## ordered AlSb0.75As0.25 (space group No. 166)
r2SCAN results
volume: 22.1 Å^3/atom

## SrCu2In2 (space group No. 139)
PET-OMat-S (machine-learned potential) results
volume: 22.6 Å^3/atom